Calculated properties

tetragonal InMgMnO₄ (P4₁22) | r2SCAN+U | minimum manganese–oxygen bond distance d_min: 1.94 Å | minimum magnesium–oxygen bond distance d_min: 1.97 Å | minimum indium–oxygen bond distance d_min: 2.11 Å